HSE06 on r²SCAN geometries predicts that an O atom (bonded to 2 In and 1 Zn; 3.09 Å from the defect) at interstitial H (charge +1; as a hydroxyl; nearest metals Ga at 2.5 Å, Zn at 2.5 Å, Ga at 2.7 Å, Ga at 3.4 Å and In at 3.4 Å) in amorphous InGaZnO4 generated with a cooling rate of 270 K/ps (remark: such values missed their lab check; a learned potential made the glass) has a NQCC C_Q for ¹⁷O of 3.49 MHz.
DFT (r2SCAN) predicts that an O atom (bonded to 3 In and 1 Ga; 2.93 Å from the defect) at an O vacancy (charge 0; the missing O was bonded to 2 In and 1 Ga; nearest metals Ga at 1.8 Å, In at 2.1 Å, In at 2.6 Å, In at 3.1 Å and In at 3.2 Å) in amorphous oxide with a metal composition of In:Ga:Zn = 10:1:1 (remark: such values missed their lab check; a learned potential made the glass; it may ionize in a larger cell) has a NQCC C_Q for ¹⁷O of -2.98 MHz and a quadrupolar asymmetry parameter ηQ of 0.47.
r²SCAN with semicore states predicts that an O atom (bonded to 2 In and 1 Ga at 1.92 to 2.14 Å) in amorphous In-Ga oxide (In:Ga = 3:1) (defect-free, quenched sample 4) (remark: such values missed their lab check; a learned potential made the glass) has a NQCC C_Q for ¹⁷O of 5.63 MHz.
LAK on r²SCAN geometries predicts that an O atom (bonded to 2 In, 1 Ga and 1 Zn; 2.91 Å from the defect) at an O vacancy holding one H (charge -1; as H on metal; the missing O was bonded to 1 In, 1 Ga and 1 Zn; nearest metals Zn at 1.5 Å, Ga at 1.6 Å, In at 2.4 Å, Ga at 3.1 Å and Zn at 3.3 Å) in amorphous oxide with a metal composition of In:Ga:Zn = 1:3:2 (remark: such values missed their lab check; a learned potential made the glass; the structure isn't a minimum in HSE06; metals trap two of the electrons, and in HSE06 such forms are almost never as stable as charge +1) has a NQCC C_Q for ¹⁷O of 2.35 MHz.
DFT (r2SCAN) gives an O atom (bonded to 4 Zn; 3.76 Å from the defect) at interstitial H (charge -1; as a hydroxyl; nearest metals Zn at 2.5 Å, In at 2.6 Å, In at 2.7 Å, Zn at 2.8 Å and In at 2.8 Å) in amorphous indium zinc oxide with an atomic In:Zn ratio of 1:1 (remark: such values missed their lab check; a learned potential made the glass; it may ionize in a larger cell; metals trap two of the electrons, and in HSE06 such forms are almost never as stable as charge +1; includes a lasting rearrangement of the glass) a NQCC C_Q for ¹⁷O of -0.77 MHz and a quadrupolar asymmetry parameter ηQ of 0.69.
LAK on r²SCAN geometries gives an O atom (bonded to 3 In and 1 Ga; 3.95 Å from the defect) at interstitial H (charge -1; as a hydroxyl; nearest metals Ga at 2.4 Å, Ga at 2.6 Å, Zn at 2.6 Å, In at 2.7 Å and In at 2.8 Å) in amorphous oxide with a metal composition of In:Ga:Zn = 5:1:3 (remark: such values missed their lab check; a learned potential made the glass; it may ionize in a larger cell; metals trap two of the electrons, and in HSE06 such forms are almost never as stable as charge +1; includes a lasting rearrangement of the glass) a NQCC C_Q for ¹⁷O of 2.11 MHz.
DFT (r2SCAN) predicts that an O atom (bonded to 1 In, 1 Ga and 1 Zn at 1.83 to 2.18 Å) in amorphous oxide with a metal composition of In:Ga:Zn = 2:2:1 (sample 1, generated by quenching, no defect introduced) (remark: such values missed their lab check; a learned potential made the glass) has a NQCC C_Q for ¹⁷O of -4.64 MHz and a quadrupolar asymmetry parameter ηQ of 0.85.
DFT (r2SCAN) gives an O atom (bonded to 3 In and 1 Zn at 1.94 to 2.20 Å) in amorphous oxide with a metal composition of In:Ga:Zn = 5:1:6 (sample 1, generated by quenching, no defect introduced) (remark: such values missed their lab check; a learned potential made the glass) a NQCC C_Q for ¹⁷O of 2.82 MHz and a quadrupolar asymmetry parameter ηQ of 0.57.
DFT (r2SCAN) predicts that an O atom (bonded to 1 In and 3 Zn; 3.03 Å from the defect) at interstitial H (charge -1; as a hydroxyl; nearest metals In at 2.3 Å, Zn at 2.4 Å, Zn at 2.5 Å, Zn at 2.5 Å and Zn at 2.6 Å) in amorphous indium zinc oxide with an atomic In:Zn ratio of 1:5 (remark: such values missed their lab check; a learned potential made the glass; metals trap two of the electrons, and in HSE06 such forms are almost never as stable as charge +1) has a NQCC C_Q for ¹⁷O of -1.45 MHz and a quadrupolar asymmetry parameter ηQ of 0.70.